Computed values

compound	case	method	remark	distance from Sn to its nearest atom [Å]
an extra Sn atom in organosilicate glass (SiCOH) with one methyl group to three Si	charge 0, mean over cells' lowest sites	r2SCAN	this method missed its lab check; the glass is a bond-switching model	1.77
interstitially incorporated Sn in H-containing amorphous SiBCN (8% H)	charge 0 e, most stable site in each amorphous cell, cell-averaged	r2SCAN	this method missed its lab check; the glass is a bond-switching model; the guest binds to a flaw of the glass in some cells	2.20
interstitially incorporated Sn in amorphous LaAlO₃	charge +3 e, most stable site in each amorphous cell, cell-averaged	r2SCAN	this method missed its lab check; a learned potential made the glass	2.07
additional Sn atom in carbon-doped oxide (SiCOH) with one methyl per Si atom	charge +2 e, most stable site in each amorphous cell, cell-averaged	r2SCAN	this method missed its lab check; the glass is a bond-switching model	2.31